DFT results

tetragonal Ag2Cu7 in I4/mmm, no. 139
functional: MACE-MPA-0 (machine-learned potential)
Hill shear modulus: 35.32 GPa
Hill Young's modulus EH: 96.13 GPa
c11: 169.1 GPa
c12: 69.65 GPa
c13: 108.5 GPa
c33: 124.6 GPa